Computed values

Q: What does HSE give for a S substitutional on O (S_{O}) in monoclinic zirconium oxide (space group P2₁/c) (charge +3, spin 1/2, on the O site with 3 Zr at a mean 2.09 Å, about C1 symmetry, nucleus: Zr with 6 O at 2.03 to 2.30 Å and 1 S at 2.98 Å, 2.98 Å from the atom with the most spin) (remark: this charge is never the stable one; the isotropic part is numerically unsure by about 3 MHz; the isotropic part lacks core polarization)?
A: The zirconium-91 principal hyperfine coupling (smallest in magnitude) is 2.47 MHz, the A(⁹¹Zr) principal value (middle in magnitude) is 2.92 MHz and the largest-magnitude principal value of the ⁹¹Zr hyperfine tensor is -7.63 MHz.

Task: estimate the HSE result for the Zr–S complex (Zr_{Al}–S_{N}) in wurtzite aluminium nitride (space group P6₃mc) (charge 0, spin 1, about C3v symmetry, nucleus: Zr with 4 N at 2.12 to 2.46 Å and 1 S at 2.43 Å, part of the defect and with the most spin) (remark: hardly checked against measurements for such a metal; much of the isotropic part may be the PAW potential's error; the isotropic part is numerically unsure by about 3 MHz; the orbital term is left out, and may be large; the isotropic part lacks core polarization).
Answer: zirconium-91 principal hyperfine coupling (smallest in magnitude) 53.9 MHz, A(⁹¹Zr) principal value (middle in magnitude) 76.6 MHz and largest-magnitude principal value of the ⁹¹Zr hyperfine tensor 76.6 MHz

Q: What does HSE give for C on O's site next to Ta on Hf's site in HfZrO4 (space group Pc) (polar orthorhombic phase, Hf and Zr in alternate (001) planes, charge 0, spin 1/2, on the O site with 2 Hf and 1 Zr at a mean 2.11 Å, about C1 symmetry, nucleus: Zr with 6 O at 2.04 to 2.30 Å and 1 C at 2.26 Å, 2.26 Å from the atom with the most spin) (remark: hardly checked against measurements for such a metal; this charge is never the stable one; the isotropic part is numerically unsure by about 3 MHz; the isotropic part lacks core polarization)?
A: The zirconium-91 principal hyperfine coupling (smallest in magnitude) is 0.81 MHz, the A(⁹¹Zr) principal value (middle in magnitude) is 4.67 MHz and the largest-magnitude principal value of the ⁹¹Zr hyperfine tensor is 5.18 MHz.

Task: estimate the HSE result for Hf on Al's site next to Zr on Al's site in α-Al2O3 (space group R-3c) (charge +1, spin 1/2, about C3 symmetry, nucleus: Zr with 6 O at 2.02 to 2.18 Å, part of the defect and with the most spin) (remark: hardly checked against measurements for such a metal; much of the isotropic part may be the PAW potential's error; the isotropic part is numerically unsure by about 3 MHz; the orbital term is left out, and may be large; the isotropic part lacks core polarization).
Answer: zirconium-91 principal hyperfine coupling (smallest in magnitude) 5.49 MHz, A(⁹¹Zr) principal value (middle in magnitude) 38.8 MHz and largest-magnitude principal value of the ⁹¹Zr hyperfine tensor 38.8 MHz